DFT results

Q: What does r2SCAN meta-GGA give for Ba6Sr5CaMg4 (C2/m) (+1% (010) biaxial strain)?
A: The density of states within about 0.4 eV of the Fermi energy is 1.191 states/eV per atom and the mean in-plane stress σ_∥ (positive = tensile) is 0.187 GPa.

Task: estimate the MACE-MPA-0 (machine-learned potential) result for La3Ag3Bi4 (I-43d).
Answer: volume per atom 28.3 A^3/atom

Q: What does PET-MAD-S 1.6 (machine-learned potential) give for ScRu2Sb2 (I4/mmm) (remark: without LO-TO splitting)?
A: The ω_max(Γ) is 270 cm-1.

Task: estimate the HSE06 hybrid DFT result for CaWO4 (R-3m).
Answer: calculated min. direct gap 3.794 eV